DFT results

Formula  Symmetry  Method  Volume per atom [A^3/atom]
Pb2CGe  Pm, monoclinic  PET-OMat-S (machine-learned potential)  23.1